DFT results

compound; space group; method; atomic volume [Å^3/atom]
BAl2Sb2As; P3m1; r2SCAN-L; 24.2